{"compound": "Al(dmap)(CH3) adsorbed on Al/Ni-terminated NiAl(110) precovered with 3.2 Al(CH3) per nm²", "system": "0.94 nm² cell, dmap: 1-dimethylamino-2-propoxide", "method": "rev-vdW-DF2", "total net Bader charge summed over the adsorbate atoms [e]": 0.28, "ΔΦ (after minus before adsorption) [eV]": -1.05, "highest harmonic vibrational frequency of the adsorbate [cm-1]": 3077}
{"compound": "amorphous In-Ga-Zn-O (In:Ga:Zn = 2:1:3)", "system": "Zn atom (bonded to 5 O at 1.92 to 2.20 Å), undefected host, quenched structure no. 6", "method": "LAK on r²SCAN geometries", "remark": "such values missed their lab check; a learned potential made the glass; the sign means little, as η is near 1", "nuclear quadrupole coupling constant C_Q of ⁶⁷Zn [MHz]": 27.7}
{"compound": "ScAl", "space_group": "Pm-3m", "system": "Sb on Sc's site, rich limits set by the pure elements or spontaneous vacancies, ignoring other compounds", "method": "PBEsol on r²SCAN geometries", "remark": "not checked against measurements; may not be converged with the cell's size", "dissolution energy of Sb from bulk Sb (Sc-rich) [eV]": 1.73, "dissolution energy of Sb from bulk Sb (Al-rich) [eV]": 0.79}
{"compound": "a-GaZnO (Ga:Zn = 1:5)", "system": "O atom (bonded to 4 Zn at 1.94 to 1.97 Å), undefected host, quenched structure no. 7", "method": "LAK on r²SCAN geometries", "remark": "such values missed their lab check; a learned potential made the glass", "C_Q (e²qQ/h) of ¹⁷O [MHz]": 1.57}
{"compound": "unsupported 8-cation-layer HfO2 (-101) slab cleaved from the monoclinic P21/c phase", "system": "H2O uptake: 5 per 35 Å² per face", "method": "r²SCAN+rVV10", "remark": "not checked against measurements", "effective co-ordination number of cation layer 1, counting inwards from each face and averaging the two": 6.7, "effective co-ordination number of cation layer 2, counting inwards from each face and averaging the two": 6.8, "effective co-ordination number of cation layer 3, counting inwards from each face and averaging the two": 6.7, "effective co-ordination number of cation layer 4, counting inwards from each face and averaging the two": 6.8}
{"compound": "MgZnO2 in space group Pmc2₁ doped to 2.6×10²¹ cm⁻³ with Hf on the Zn sublattice (12.5% of sites)", "system": "ordered-alloy model without spin-orbit coupling, periodic arrangement of neutral dopant atoms, undoped bulk r2SCAN cell dimensions", "method": "HSE06 on r²SCAN geometries", "remark": "not checked against measurements", "calculated band gap Eg of the undoped host [eV]": 3.845}
{"compound": "amorphous In-Ga-Zn-O (In:Ga:Zn = 1:1:2)", "system": "O atom (bonded to 3 In and 1 Zn; 3.51 Å from the defect) at interstitial H (charge +1; as a hydroxyl; nearest metals Ga at 2.5 Å, In at 2.6 Å, In at 2.7 Å, Ga at 2.9 Å and Zn at 3.0 Å)", "method": "HSE06 on r²SCAN geometries", "remark": "such values missed their lab check; a learned potential made the glass", "C_Q (e²qQ/h) of ¹⁷O [MHz]": -2.65}
{"compound": "Si2CN4", "space_group": "Aea2", "system": "Gd on C's site, with chemical potentials relative to the elements of -4.99 eV for Gd and 0 eV for C", "method": "r²SCAN with HSE06 band edges", "remark": "the host itself is unstable; the chemical potentials are unsure; not converged with the cell's size; an unsure finite-size correction; the guest's 4f shell is frozen; not checked against measurements", "defect formation energy at the valence band maximum (q = +3) [eV]": 1.04}
{"compound": "boron nitride", "space_group": "No. 216", "system": "N PKA, 4-fold coordinated by B, 184 atoms in the cell, 0 K, knock-on direction ≈3° from [111] and 68° from an outward bond vector, B atom 4.7 Å ahead and 0.2 Å off that line, one run with recoil energy 32.6 eV", "method": "r²SCAN molecular dynamics", "recoil atom displacement after 25.94 fs [Å]": 2.42, "recoil atom displacement after 40.53 fs [Å]": 2.67, "recoil atom displacement after 59.74 fs [Å]": 2.12, "recoil atom displacement after 87.04 fs [Å]": 1.88, "recoil atom displacement after 130.66 fs [Å]": 2.48}
{"compound": "zinc blende Zn0.67Mg0.33O with Sr on 4.17% of the cation sites", "system": "stress-free, one quasi-random Zn30Mg16Sr2O48 cell", "method": "LDA", "remark": "the same calculation in HSE06 missed its lab check", "calculated E_gap (counting any defect levels) [eV]": 1.6}
{"compound": "thermal ALD of ZrSi2 on Si-terminated ZrSi2(021) (axes c < a < b) from ZrCp2Cl2, then SiCl4, then H2", "system": "doses: 10 Pa for 2 s then 100 Pa for 10 s then 100 Pa for 10 s, with 5 s purges", "method": "a mean-field microkinetic model on RPBE//rev-vdW-DF2 (worse than guessing on published processes)", "remark": "this model missed its lab check; the model has no sink for the precursor's carbon, so any that stays limits growth; no growth of ZrSi2; that may be false, as this functional puts deposition too far uphill", "net Si GPC at 400 °C [atoms/nm²]": 0.00, "net Zr GPC at 400 °C [atoms/nm²]": 0.00}
{"compound": "Langmuir–Hinshelwood step NiCl2* + Si* → NiCl* + SiCl* on Si-precovered (15.6 Si per nm²), Si-terminated NiSi2(111)", "system": "surface cell area 1.15 nm²", "method": "rev-vdW-DF2", "remark": "this method missed its lab check on clean surfaces' barriers; an adsorbed state may be short-lived; it may split as it lands; the surface itself rearranges; a lower path, on which other bonds change too, may exist; the path may rise further; only an estimate, as no saddle converged", "Ea relative to separately adsorbed reactants [eV]": 0.43}
{"compound": "amorphous In-Ga-Zn-O (In:Ga:Zn = 1:3:6)", "system": "O atom (neighbours Ga at 1.94 Å (which has 4 O), Zn at 2.00 Å (5 O), Zn at 2.03 Å (4 O), In at 2.17 Å (5 O); 2.52 Å from the defect) at an O vacancy (charge +2; the missing O was bonded to 1 In, 1 Ga and 2 Zn; nearest metals Ga at 2.2 Å, Zn at 2.2 Å, Zn at 2.3 Å, In at 2.5 Å and Zn at 2.9 Å), 1 eV broadening, energies calibrated against the measured ZnO peak", "method": "r²SCAN with half a core hole", "remark": "not checked against measurements; a learned potential made the glass", "absolute height of the 1st of 2 peaks in the oxygen K-edge absorption spectrum [Mb]": 1.05, "O K-edge XAS peak cross-section (peak 2 of 2) [Mb]": 0.51}
{"compound": "5-atom zinc cluster supported on bare β-Mo2N(001)", "system": "most favorable lying-down configuration", "method": "PBEsol", "r_min(Zn-Zn) within the cluster [Å]": 2.89, "d_min(N_surf) [Å]": 2.09, "total Bader charge of the cluster [e]": -0.34, "sum of the Hirshfeld spin moments of the cluster atoms [μ_B]": 0.0, "E_adh, frozen free-cluster reference (positive = bound) [eV]": 8.62}
{"compound": "SiH2Cl2(ads) → SiHCl2(ads) + H(ads) on CoSi2(111) (Si termination, Cl precoverage 9.0 nm⁻²)", "system": "surface cell area 1.12 nm²", "method": "harmonic transition-state theory on r²SCAN+rVV10//rev-vdW-DF2", "remark": "the same calculation in rev-vdW-DF2 missed its lab check on clean surfaces' barriers; the surface itself rearranges; the layer rearranges into a higher form than its reference, and a lower one may exist; may include a further rebuilding of the surface; a lower path may have been missed", "lg(k_fwd/s⁻¹) at 200 °C": -15.6, "lg(k_fwd/s⁻¹) at 300 °C": -10.8, "lg(k_fwd/s⁻¹) at 400 °C": -7.5, "log10 of the backward rate constant in site⁻¹ s⁻¹ at 300 °C and unit coverages": -6.2, "log10 of the probability of reaction per impinging gas molecule at 300 °C, provided the layer does not block it": -24.4}
{"compound": "gas-phase dissociation Pt(CO)2(NMe3) → Pt(CO)(NMe3) + CO", "method": "ωB97M-V//ωB97X-D3(BJ)", "remark": "not checked against measurements", "0 K bond dissociation energy [eV]": 0.60}
{"compound": "the reaction SiH3OC(CH3)(CHC(CH3)(O))* → acac* + SiH3* on Ru(10-11)", "system": "acac: acetylacetonate", "method": "r²SCAN+rVV10//rev-vdW-DF2", "remark": "not checked against measurements; a lower, chelated state may have been missed", "ΔrE for separately adsorbed species [eV]": -4.15}
{"compound": "cubic yttrium(III) oxide", "system": "defect pair of a zirconium dopant on an yttrium site and a fluorine dopant on an oxygen site (Zr_Y–F_O), charge +1, spin 1/2, on the Y site with 6 O at a mean 2.28 Å, about C1 symmetry, nucleus: O with 1 Zr at 2.25 Å and 3 Y at 2.29 to 2.34 Å, 2.25 Å from the atom with the most spin", "method": "HSE06", "remark": "the sign means little, as η is near 1", "¹⁷O nuclear quadrupole coupling e²Qq/h [MHz]": 0.73, "ηQ": 0.98}
{"compound": "CuAu", "space_group": "P4/mmm", "system": "(110) surface, L10 structure, 17.1 Å slab, relaxed in the 1×1 cell, cut between atomic planes 1.42 Å apart, with Cu outermost on one side and Au on the other, on the side cut with Cu outermost, for the outermost Cu atom", "method": "r²SCAN", "z − z_bulk (z along the outward surface normal) [Å]": -0.22, "lateral displacement relative to the bulk-terminated position [Å]": 0.00, "partial charge from Bader analysis [e]": 0.26, "shortest copper-gold distance [Å]": 2.564}
{"compound": "short-circuited TiN(111)/Hf0.5Zr0.5O2(001)/TiN(111) capacitor with a polar Pca2_1 film and N-terminated electrodes", "system": "8 cation planes thick, ordered alloy, rock-salt TiN strained to fit the film, abrupt single-domain model, polarization counted from cubic fluorite, with 1/2 H added for each outermost cation at its top interface, polarized toward the top interface, planes counted from the interface that the polarization points away from", "method": "r²SCAN+rVV10", "remark": "not checked against measurements; an electrode reconstructed", "average cation Bader charge in cation layer 7 [e]": 2.67, "average cation Bader charge in cation layer 8 [e]": 2.59}
{"compound": "clean (110) facet of RuAl", "system": "ordered monolayer of the thiol C6H5F9S (R-SH → RS* + ½ H2, R = 1H,1H,2H,2H-perfluorohexyl), Γ = 2.66 molecules nm⁻², 1/cell", "method": "rev-vdW-DF2", "remark": "not checked against measurements; r2SCAN+rVV10's magnetism here may be an artefact", "per-molecule reaction energy ΔEr (from the uncoated surface and gaseous reactant, ΔEr < 0 favorable) [eV]": -2.61, "areal reaction energy ΔE/A (uncoated surface and gas as reference, ΔE < 0 favorable) [eV/nm²]": -7.0, "bare-substrate work function [eV]": 4.95}
{"compound": "wurtzite ZnO alloyed with Be at 25% of the cation sites", "system": "(0001) film, in-plane biaxial strain -2%, a single quasi-random Zn36Be12O48 configuration, best (lowest) unconstrained path found for reversing P in 48 f.u.", "method": "r²SCAN+rVV10", "transition-state volume per cation [Å3]": 20.58, "saddle-point c/a ratio": 1.714, "calculated E_gap (at the transition state) [eV]": 2.0}
{"compound": "bare (110) face of GaAs", "system": "O atom (bonded to 2 H, and to Ga of the surface) of intact adsorbed H2O, surface concentration Γ = 0.74 nm⁻²", "method": "r²SCAN on r²SCAN+rVV10 geometries", "Bader atomic charge q(O) in the electronic ground state [e]": -1.25, "q_Bader(O) with the core hole (hole charge included) [e]": -1.01, "ΔN_Bader of the adsorbate (core-hole state minus ground state, overestimates charge transfer)": 0.36}
{"compound": "Ni(dmap)2 adsorbed on Ni/Si-terminated NiSi(010) (axes b < a < c)", "system": "dmap: 1-dimethylamino-2-propoxide", "method": "rev-vdW-DF2", "remark": "some starts fell apart, so it may be short-lived", "change in zero-point energy upon adsorption [eV]": -0.04, "total net Bader charge summed over the adsorbate atoms [e]": -1.06, "adsorption-induced work function change at a coverage of one adsorbate per 1.73 nm² [eV]": -1.43, "highest harmonic vibrational frequency of the adsorbate [cm-1]": 3092}
{"compound": "p(2×2) asymmetric-dimer reconstruction of clean Si(100)", "system": "C atom (bonded to 2 H, N and C; C-N 1.49 Å, C-C 1.52 Å; one of 2 alike) of intact adsorbed Zr(NEtMe)4, surface concentration Γ = 0.42 nm⁻²", "method": "r²SCAN on r²SCAN+rVV10 geometries", "remark": "partly dissociated, with a bond stretched by over 18%", "Bader atomic charge q(C) in the electronic ground state [e]": 0.35, "q_Bader(C) with the core hole (hole charge included) [e]": -0.76, "ΔN_Bader of the adsorbate (core-hole state minus ground state, overestimates charge transfer)": 0.20, "spread of initial-state C 1s binding-energy shifts over like sites (maximum minus minimum) [eV]": 0.07}
{"compound": "otherwise H-terminated 3C-SiC(001)-(2×1) surface", "system": "reaction C2H4(g) → C2H4* (addition to dangling bonds; one C atom bonds to the bare site) at a bare Si atom, H bonded to a neighbouring Si, A = 1.52 nm² per cell", "method": "transition-state theory on ωB97M-V//r²SCAN+rVV10", "remark": "r2SCAN+rVV10 missed its lab check on barriers", "lg(r/s⁻¹) per free surface site, gas → TS, 1 Torr, 1100 °C": 3.1, "lg(r/s⁻¹) per free surface site, gas → TS, 1 Torr, 1350 °C": 3.2, "lg(r/s⁻¹) per free surface site, gas → TS, 1 Torr, 1600 °C": 3.2}
{"compound": "Co diffusion along the Σ13 (431)[-111] symmetric tilt grain boundary in fcc Cu", "method": "r²SCAN", "remark": "this method missed its lab check", "E_segr vs the solute in its ground-state site in bulk Cu (<0 = bound) [eV]": 0.00}
{"compound": "amorphous In-Ga-Zn oxide (In:Ga:Zn = 5:1:6)", "system": "Zn atom (bonded to 4 O; 3.24 Å from the defect) at an O vacancy (charge +2; the missing O was bonded to 2 In and 1 Ga; nearest metals Ga at 1.8 Å, In at 2.4 Å, In at 2.6 Å, Zn at 3.2 Å and In at 3.5 Å)", "method": "r²SCAN", "remark": "such values missed their lab check; a learned potential made the glass", "nuclear quadrupole coupling constant C_Q of ⁶⁷Zn [MHz]": 29.6, "asymmetry parameter η of the electric field gradient tensor": 0.48}
{"compound": "amorphous InGaZnO4 with a low mass density of 5.53 g cm⁻³", "system": "O atom (bonded to 1 In and 3 Zn; 2.95 Å from the defect) at an O vacancy with one H 2.6 Å away (charge -1; as H on metal; the missing O was bonded to 2 In and 1 Zn; the metals nearest to the vacant site are In at 1.5 Å, In at 1.9 Å, Zn at 3.3 Å, Zn at 3.4 Å and Zn at 3.5 Å)", "method": "LAK on r²SCAN geometries", "remark": "such values missed their lab check; a learned potential made the glass; the structure isn't a minimum in HSE06; metals trap two of the electrons, and in HSE06 such forms are almost never as stable as charge +1", "C_Q (e²qQ/h) of ¹⁷O [MHz]": 2.12}
{"compound": "α-cristobalite SiO2(101) with 4.9 single silanols per nm²", "system": "band of the Si-O stretch of OH bonded to La and Si (mixed with the Si-O stretch of OH bonded to Si; the lower in wavenumber of 2 such; one mode per cell) at the reacting site after the step La-O-H* + HfCl4 → La-O-HfCl3* + HCl (earlier: LaCp3 binds at O-H and loses Cp as CpH, then H2O replaces the grafted group's Cp with OH, releasing CpH (twice)), 1.6 nm² cell", "method": "r²SCAN+rVV10", "remark": "the product may have lower forms", "average length of the stretching bonds [Å]": 1.644, "Cartesian interatomic force constant along the bond [eV/Å²]": 23.9, "contrib. of named motion to band [%]": 48}
{"compound": "hydroxylated β-Ga2O3(010), with 5.8 terminal OH and 5.8 bridging OH per nm²", "system": "surface Ga atom (bonded to 5 O, and to O of the adsorbate; 1.8 Å below the adsorbate-free surface's top heavy atom) beside the adsorbed product of the step O-GaMe2* + O3 → O-GaMe(OOOMe)* (earlier: GaMe3 binds at O-H and loses Me as CH4), coverage 0.73 per nm²", "method": "PBEsol ΔSCF on r²SCAN+rVV10 geometries", "remark": "its lab check passed, but had no case like this; the product may have lower forms", "Ga 2p3/2 binding energy shift relative to the substrate peak [eV]": -0.18}
{"compound": "solid Fe(C11H19Si)2 (C11H19Si has SMILES CC(C)(C)[Si](C)(C)[c-]1cccc1)", "system": "molecular crystal, space group Pbcn, 4 formula units per primitive cell", "method": "rev-vdW-DF2", "density [g cm⁻³]": 1.233, "shortest lattice parameter [Å]": 7.038, "lattice constant along the cell axis of intermediate length [Å]": 12.060, "greatest of the three unit-cell edge lengths [Å]": 26.307}